DFT results

We ran PBEsol on HSE06 geometries on the La_Zr-La_Zr associate in ordered Hf0.5Zr0.5O2 (space group Pc) (polar orthorhombic phase, Hf and Zr in alternate (001) planes, charge -1, spin 1/2, about C1 symmetry, nucleus: La with 8 O at 2.23 to 2.97 Å, part of the defect, 5.79 Å from the atom with the most spin) (remark: this charge is never the stable one) and found that its net spin on the atom (in its Voronoi cell) is 0.000 electrons.

When the N_Ge-Si_Ge associate in Ge (at the measured lattice, charge 0, spin 1/2, about Cs symmetry, nucleus: Ge with 4 Ge at 2.45 Å, 6.16 Å from the atom with the most spin) is calculated with DD-PBE0 on HSE06 geometries, the net spin on the atom (in its Voronoi cell) is 0.021 electrons.

We ran r2SCAN ΔSCF on r2SCAN+rVV10 geometries on a Cl atom (in Cl4W; bonded to W) of the adsorbed product of the step WCl5 → WCl4* + Cl* on clean Pd(111) surface (coverage = 0.95/nm2) (remark: its lab check passed, but had no case like this; the product may have lower forms) and found that its core-level Cl 2p3/2 binding energy (from the Fermi level, calibrated to one measured line) is 198.08 eV.

We ran HSE06-D3(BJ)//r2SCAN+rVV10 on the reaction N-GaMe2* + NH3 + NH3 → N-GaMe(NH2)* + CH4 + NH3 (co-reactant's ligand exchange; following N-H* + GaMe3 → N-GaMe2* + CH4; the grafted Ga is bonded to one N and one NH2 of the surface) on NH2/H-terminated GaN(10-10) (one NH2 per surface Ga, one H per surface N) (0.99 nm² supercell) (remark: r2SCAN+rVV10 missed its lab check on barriers; a higher saddle may lie on the way; a lower path may exist) and found that its activation barrier (from the adsorbed state) is 2.52 eV, its transition-state energy (relative to the separated reactants) is 1.57 eV and its reverse barrier (from the adsorbed products) is 2.29 eV.